DFT results

formula & symmetry & case & functional & density of states within about 0.4 eV of the Fermi energy [states/eV per atom] \\
\hline
trigonal Ba3Nb2TiO9 & P-3m1, No. 164 & - & vdW-DF3-opt2 & 0.247 \\
cubic Ti2WAl & Fm-3m, No. 225 & Zr at the Ti position, 1/16 substitution & hybrid DFT (HSE06) & 0.501 \\